Calculated properties

hydroxylated α-cristobalite SiO2(101) (single silanols, 4.9 OH/nm²), O atom (bonded to C and Sn; accepting an H bond from O; one of 4 alike) of intact adsorbed Sn(OMe)4, coverage = 0.61/nm2
functional: r²SCAN+rVV10
oxygen–carbon bond length: 1.42 angstrom
oxygen–tin bond length: 2.00 angstrom
H-to-acceptor distance in the hydrogen bond received from oxygen: 1.89 angstrom
Δz above the uppermost heavy atom of the adsorbate-free surface: 2.2 angstrom

p(2×2) asymmetric-dimer reconstruction of clean Si(100), O atom (in C6H15O3Si; bonded to C and Si; one of 2 alike) of reacted Si(OEt)4 (split into C6H15O3Si (on Si) and C2H5O (on Si)), coverage = 0.85/nm2
functional: r²SCAN+rVV10
remark: other products may be lower
oxygen–carbon bond length: 1.45 angstrom
oxygen–silicon bond length: 1.61 angstrom
Δz above the uppermost heavy atom of the adsorbate-free surface: 2.4 angstrom

amorphous HfO2 bearing 6.7 OH groups per square nanometer, O atom (bonded to C) of intact adsorbed CO, coverage = 0.84/nm2
functional: r²SCAN+rVV10
remark: one small patch, and a learned potential made the glass
oxygen–carbon bond length: 1.13 angstrom
Δz above the uppermost heavy atom of the adsorbate-free surface: -0.9 angstrom

Ir(111) surface with a 1/4 ML (2×2) oxygen overlayer in fcc hollow sites, O atom (in CO; bonded to C; one of 2 alike) of reacted W(CO)6 (split into C4O4W (on Ir and O) and 2 × CO (on Ir)), coverage = 0.98/nm2
functional: r²SCAN+rVV10
remark: other products may be lower
oxygen–carbon bond length: 1.15 angstrom
Δz above the uppermost heavy atom of the adsorbate-free surface: 1.9 angstrom

bare cubic TaN(100), distorted, O atom (in C5H7O; bonded to C, and to Ta of the surface) of reacted acetylacetone (enol) (split into C5H7O (on Ta) and OH (on Ta)), coverage 0.65 per nm²
functional: r²SCAN+rVV10
remark: the thin slab distorts; the surface is metastable, as it has a lower form; other products may be lower
oxygen–carbon bond length: 1.30 angstrom
O–Ta bond length to the surface: 2.01 angstrom
Δz above the uppermost heavy atom of the adsorbate-free surface: 1.5 angstrom

bare RuAl(110), O atom (bonded to C, and to Ru of the surface; one of 3 alike) of intact adsorbed Mo(CO)6, coverage 1.00 per nm²
functional: r²SCAN+rVV10
remark: at best metastable, as a reacted form is lower
oxygen–carbon bond length: 1.23 angstrom
O–Ru bond length to the surface: 2.19 angstrom
Δz above the uppermost heavy atom of the adsorbate-free surface: 2.1 angstrom

adsorbate-free W (110) facet, O atom (in C5MoO5; bonded to C; one of 3 alike) of reacted Mo(CO)6 (split into C5MoO5 (on W) and CO (on W)), coverage = 0.88/nm2
functional: r²SCAN+rVV10
remark: other products may be lower
oxygen–carbon bond length: 1.14 angstrom
Δz above the uppermost heavy atom of the adsorbate-free surface: 3.5 angstrom

Ru(0001), with a quarter layer of O in hcp hollows (2×2), O atom (bonded to C, and to Ru of the surface) of intact adsorbed EtCOOH, coverage 0.99 per nm²
functional: r²SCAN+rVV10
oxygen–carbon bond length: 1.23 angstrom
O–Ru bond length to the surface: 2.12 angstrom
Δz above the uppermost heavy atom of the adsorbate-free surface: 0.9 angstrom

Mo(110)-(2×1) with 0.5 ML of O in threefold hollow sites, O atom (bonded to C, and to 2 Mo of the surface) of intact adsorbed tricarbonyl(1,3-cyclohexadiene)ruthenium, coverage = 0.89/nm2
functional: r²SCAN+rVV10
remark: at best metastable, as a reacted form is lower
oxygen–carbon bond length: 1.32 angstrom
minimum O–Mo bond distance to the substrate: 2.16 angstrom
distance from O to the farthest surface Mo atom bonded to it: 2.23 angstrom
Δz above the uppermost heavy atom of the adsorbate-free surface: 0.6 angstrom